Compound, System, Theory, Remark, d(Si–Cl) at the transition state for the bond being cleaved [Å], Magnitude of the TS imaginary frequency with the slab atoms held fixed [1/cm], net QTAIM charge on the adsorbate in the transition state [e], Change in forward activation energy on including zero-point energy [eV]
elementary step SiH3Cl* → SiH3* + Cl* on Mo3Si(110) (Si termination) with N(CH3)2 pre-adsorbed at 3.7 per nm², 1.35 nm² surface supercell, rev-vdW-DF2, "the layer rearranges into a higher form than its reference, and a lower one may exist; the search may have missed a lower arrangement of the layer", 2.66, 81, -0.83, -0.04
elementary step SiH3Cl* → SiH3* + Cl* on NbSi2(10-12) (Si termination) with CH3 pre-adsorbed at 7.8 per nm², 1.53 nm² surface supercell, rev-vdW-DF2, "the barrier may be too high, as the path starts above the reactants' lowest state; the surface itself rearranges; the layer rearranges into a higher form than its reference, and a lower one may exist; may include a further rebuilding of the surface; the barrier may be too low, as DFT didn't follow the whole path", 2.69, 50, -0.97, -0.03
"SiCl4(ad) → SiCl3(ad) + Cl(ad) on RuSi(110) (CsCl prototype, Ru/Si-terminated) with CO precoverage 6.2 nm⁻²", 0.97 nm² surface supercell, rev-vdW-DF2, DFT didn't follow the whole path, 2.26, 79, -0.31, -0.02
splitting of adsorbed SiCl4 into adsorbed SiCl3 and one Cl adatom on the Si-terminated (112) face of tetragonal WSi2 precovered with chlorine at an areal density of 4.8 atoms/nm², 1.24 nm² surface supercell, rev-vdW-DF2, "the barrier may be too high, as the path starts above the reactants' lowest state; the surface itself rearranges; the layer rearranges into a higher form than its reference, and a lower one may exist", 2.25, 30, -0.40, -0.03
the reaction SiH3Cl* → SiH3* + Cl* on Si-terminated PtSi(011) (axes b < a < c) precovered with 6.3 Cl per nm², 1.58 nm² cell, rev-vdW-DF2, the surface itself rearranges, 2.38, 200, -0.05, -0.01